Formula	Symmetry	Case	Theory	Formation energy [eV]
frohbergite (FeTe2)	-	neutral interstitial tellurium, 24-atom supercell, Fe-rich conditions	PBE	6.31
InGa2Sb3	P1	neutral In vacancy (site 2 of 2), 24-atom cell, from the pure elements	PET-OMat-S (machine-learned potential)	1.90